| Compound | Case | Functional | Remark | ¹⁷O quadrupole coupling constant (C_Q) [MHz] | EFG asymmetry parameter η |
|---|---|---|---|---|---|
| amorphous InGaZnO4 of low density (4.75 g/cm³) | O atom (bonded to 1 Ga and 2 Zn at 1.80 to 2.10 Å), defect-free, quenched sample 2 | r²SCAN | such values missed their lab check; a learned potential made the glass | 4.53 | 0.71 |